{"formula": "Al4SbPAs2", "sg": "Pm", "xc": "GGA-PBEsol", "remark": "doubtful", "average high-frequency dielectric constant": 10.07}
{"formula": "W3GeSi5", "sg": "#42", "xc": "GGA-PBE", "cell parameter a [Å]": 4.597, "b-axis lattice constant [Å]": 13.79, "lattice parameter c [Å]": 7.934, "theoretical density [g/cm^3]": 10.10, "nearest-neighbor distance averaged over all atoms [Å]": 2.611, "shortest nearest-neighbor distance [Å]": 2.595}
{"formula": "Cs4CdAsP(11-20) slab", "sg": "#160", "case": "15.5 Å slab", "xc": "HSE06@PBE", "E_vac − E_CBM [eV]": 1.76}
{"formula": "Ge4Si3C", "sg": "#156", "case": "Ga incorporated on the Ge sublattice (site 3 of 4), substituted fraction x = 1/16", "xc": "LDA", "electronic DOS in a window of about ±0.4 eV centered on the Fermi energy [states/eV per atom]": 0.112}
{"formula": "ordered Hf0.5Zr0.5O2", "sg": "#88", "xc": "GGA-PBEsol", "remark": "doubtful: it includes the strain energy of another functional's geometry", "mixing energy relative to ZrO2 and HfO2 in the P42/nmc structure [meV per atom]": 0.436}
{"formula": "c-BAs", "case": "neutral interstitial As, 54 atoms/cell", "xc": "PBE+D3(BJ)", "remark": "doubtful", "total magnetization of the cell [Bohr magnetons]": 0.472, "largest on-site spin moment [Bohr magnetons]": 0.094}
{"formula": "ordered Si0.5Ge0.5C", "sg": "#8", "xc": "GGA-PBEsol", "V/N [Å³/atom]": 11.1}
{"formula": "CuAl7", "sg": "P2/m", "case": "Sn substituting for Al (site 2 of 5), 1 in 28", "xc": "r2SCAN+rVV10", "substitution energy E_sub [eV]": 0.98}
{"formula": "In3AlGa2P3As3(010) slab", "sg": "#8", "case": "6.1 Å slab", "xc": "GGA-PBEsol", "specific surface energy [J m⁻²]": 0.63}
{"formula": "wurtzite CdSe(11-20) slab", "sg": "#186", "case": "8.6 Å slab", "xc": "GGA-PBEsol", "theoretical direct band gap [eV]": 1.559, "expt.": "bulk CdSe (P63mc): band gap 1.73 eV (bulk)"}
{"formula": "MnO", "sg": "#166", "case": "N incorporated on the O sublattice, substituted fraction x = 1/14", "xc": "r²SCAN", "cell parameter a [Å]": 3.140, "lattice parameter c [Å]": 7.467, "average bond length at the dopant site (6 nearest neighbors) [Å]": 2.127, "ΔV_atom/V_atom [%]": -1.215}
{"formula": "ordered Hf0.5Ti0.5GeSi", "sg": "#22", "xc": "GGA-PBEsol", "electronic DOS in a window of about ±0.4 eV centered on the Fermi energy [states/eV per atom]": 0.334}
{"formula": "ilmenite-type ZnSnO3(0001) slab", "case": "9.4 Å slab", "xc": "GGA-PBEsol", "E_vac − E_CBM [eV]": 4.87}
{"formula": "TiN", "case": "Cl incorporated on the N sublattice, substituted fraction x = 1/16", "xc": "GGA-PBE", "electronic DOS in a window of about ±0.4 eV centered on the Fermi energy [states/eV per atom]": 0.400}
{"formula": "TaSn3Se8", "case": "ultrathin sheet", "xc": "r2SCAN+rVV10", "electronic DOS in a window of about ±0.4 eV centered on the Fermi energy [states/eV per atom]": 0.250}
{"formula": "ordered Ga0.5Al0.5P0.5Sb0.5(11-20) slab", "sg": "#156", "case": "8.2 Å slab", "xc": "PBE+D3(BJ)", "E_vac − E_CBM [eV]": 3.82}